* amorphous In-Ga mixed oxide with a molar In-to-Ga ratio of 2:1, In atom (bonded to 6 O at 2.10 to 2.43 Å), defect-free, quenched sample 8: r²SCAN (remark: such values missed their lab check, which had only other elements; a learned potential made the glass) C_Q (e²qQ/h) of ¹¹⁵In -199 MHz, asymmetry parameter of the nuclear quadrupole interaction 0.56
* amorphous In-Zn mixed oxide with a molar In-to-Zn ratio of 5:1, In atom (bonded to 6 O at 2.08 to 2.23 Å), defect-free, quenched sample 3: r²SCAN (remark: such values missed their lab check, which had only other elements; a learned potential made the glass) C_Q (e²qQ/h) of ¹¹⁵In 141 MHz, asymmetry parameter of the nuclear quadrupole interaction 0.59